ZrTi6N7 (space group C2/m), +1.6% biaxial strain in the (001) plane by r2SCAN → volume 10.1 Å^3/atom
RuIrSi4 (space group R-3m), +1% biaxial strain parallel to (0001) by PBE → volume 15.5 Å^3/atom
B5Sb3As2 (space group Imm2) by r2SCAN → volume 16.3 Å^3/atom
FeCo3 (space group Pm-3m) by SCAN → volume 10.9 Å^3/atom